First-principles data

Ir<sub>2</sub>Cu<sub>3</sub> (R-3m) was studied in PBEsol, where its net magnetic moment equals 0.00 μB/atom.
Within r2SCAN+U, Sr2Cu2O5 (Pnma) is found to have a net magnetic moment of 0.00 μB/atom.